Calculated properties

With PBE-D3, we obtain for Me2BCl at 100 °C a reaction energy on the oxide surface of -0.37 eV, a log₁₀ of the oxide selectivity S_oxide of -3.60 and a log₁₀ of the exposure needed for conformal coating of the hole (Pa·s) of 1.38.

Calculations on HfO2: monoclinic HfO2 with 3 C, 1 F and 1 H added, and 3 O removed, in charge state +2, structure b155f9 with PBEsol yield an energy referenced to the starting point of -0.36 eV.

Calculations on CaBeGe (P4/nmm) with r²SCAN yield an atomic volume of 19 Å^3/atom.

Calculations on MgNbN2 (I41/amd) with r²SCAN yield a heat of formation of -1.2 eV per atom.

Calculations on trizirconium tetranitride (P6_3/m) with r²SCAN yield a heat of formation of -1.7 eV per atom.

With r2SCAN+rVV10, we obtain for MgAgAs-type YAuPb a net magnetization of 0.0 μ_B/atom.

With r²SCAN, we obtain for TiSn2O4 (P4_2/mbc) a net magnetization of 0.0 μ_B/atom.

With BEEF-vdW, we obtain for calcite-type ScBO3 (R-3c) a volumetric mass density of 3.34 g/cm3. When it is measured, the density is 3.45 g/cm³ (calcite type).